We ran GGA-PBEsol on a single Cr adatom at a type-A step edge (square microfacet) of Rh(111) and found that its E(step foot) − E(terrace) is -1.051 eV.

When a single Co adatom at a close-packed step of Pt(100) is calculated with r2SCAN+rVV10, the E(step foot) − E(terrace) is -0.166 eV.